According to HSE06 ΔSCF on r2SCAN+rVV10 geometries, an F atom (bonded to Si; one of 2 alike) of intact adsorbed SiF4 on aminated m-HfO₂(001) with 3.8 bridging NH₂/nm² and 3.8 bridging OH/nm² (surface coverage 0.95 nm⁻²) (remark: not checked against measurements; the surface is metastable, as it has a lower form) has a core-level F 1s binding-energy shift (relative to F bonded to Si in gaseous SiF4) of -4.65 eV.
At the PBEsol ΔSCF on r2SCAN geometries level, the F_O–Be_Ga pair in monoclinic Ga₂O₃ (charge 0, on the Ga site with 4 O at 1.84 to 1.87 Å and the O site with 3 Ga at 1.84 to 1.94 Å, atom: F with 2 Ga at 2.02 Å, 1 Be at 2.31 Å and 1 O at 2.59 Å, part of the defect) (remark: such values missed their lab check, which had only other elements) shows a core-level F 1s binding-energy shift (relative to F on O's site at charge +1) of -1.27 eV.